Within PBE, orthorhombic CsCuO$_{2}$ in Cmcm (+1.5% biaxial (001) strain at constant perpendicular cell length) (remark: doubtful) is found to have a hole effective mass (harmonic mean over directions) of 3.880 mₑ.
Within rSCAN, rock salt HfN (remark: without LO-TO splitting) is found to have a highest-frequency Γ mode without LO–TO splitting of 505 cm-1.
Within SevenNet-l3i5 (machine-learned potential), monoclinic ordered Mg$_{0.5}$Zn$_{0.5}$TiO$_{3}$ in C2/c is found to have a minimum optical phonon frequency ω$_{min}$ at the Γ point (imaginary modes negative) of 79.23 cm-1.
cubic ordered InP$_{0.5}$As$_{0.5}$ in F$\bar{4}$3m was studied in PBEsol, where its atomic volume equals 26.6 Å3/atom.